Computed values

amorphous HfO2 with 6.7 OH/nm², reaction HfCl4 → HfCl3* + Cl* at a full inhibitor layer of butyltrihydroxysilane (bound by Si(nBu)(OH)3 + OH* → SiC4H11O3* + H2O; 4.2 per nm²), less one molecule per cell,, 1.19 nm² supercell
functional: rev-vdW-DF2//r2SCAN+rVV10
remark: not checked against measurements; one patch of a glass that a learned potential made; the inhibitors move aside, over an unknown barrier; the reference layer relaxed to a lower form; the top may be a constrained point on the way into the layer
transition-state level, with the zero of energy at the separated reactants: -0.51 eV
change in transition-state energy on inhibition, inhibited minus uninhibited, most favourable site on each surface: 1.26 eV

amorphous SiO2 with 4.1 OH/nm², reaction O-[C3H9Si]* + Cu(dmap)2 → O-Cu(dmap)* + [C3H9Si]dmap (Cu(dmap)2 = bis(1-dimethylamino-2-propoxo)copper) at a full inhibitor layer of (dimethylamino)trimethylsilane (bound by SiMe3(NMe2) + H* → SiC3H9* + C2H7N; 2.8 per nm²), less one molecule per cell,, 1.45 nm² supercell
functional: r2SCAN+rVV10
remark: an unconfirmed saddle; one patch of a glass that a learned potential made; the slab has a lower form
reacting Si-O distance at the transition state (shorter of two): 1.77 Å
longer active Si-O distance in the transition state: 2.31 Å
reacting Cu-O distance at the transition state (shorter of two): 1.87 Å
longer active Cu-O distance in the transition state: 2.45 Å
reacting Cu···N separation at the transition state: 2.13 Å

clean Ru(0001), reaction Hf(NMe2)4 → C8H23HfN4* + H* (by C-H scission; Hf(NMe2)4 = tetrakis(dimethylamido)hafnium) at a full inhibitor layer of diethyl disulfide (bound by Et2S2 → 2 C2H5S*; 2.5 per nm²), less one molecule per cell,, 10 Pa gas pressure, 1.57 nm² cell
functional: transition-state theory on r2SCAN+rVV10
remark: not checked against measurements; an unconfirmed saddle; assumes that the H is carried off; no path to this product was searched; with estimated vibrations
base-10 logarithm of the per-site net rate in s⁻¹ at 150 °C, assuming no competing reactions: 2.0
base-10 logarithm of the per-site net rate in s⁻¹ at 250 °C, assuming no competing reactions: 0.3
base-10 logarithm of the per-site net rate in s⁻¹ at 350 °C, assuming no competing reactions: -0.8

bare TiN(100), reaction NiCp2 → Ni(C5H5)* + C5H5* (NiCp2 = bis(cyclopentadienyl)nickel) at a full inhibitor layer of aniline (bound by aniline → C6H6N* + ½ H2; 4.5 per nm²), 1.78 nm² cell
functional: optB88-vdW//r2SCAN+rVV10
remark: not checked against measurements; from a constrained structure, not a true saddle; its electronic state is in doubt
E_a from the adsorbed state: 7.84 eV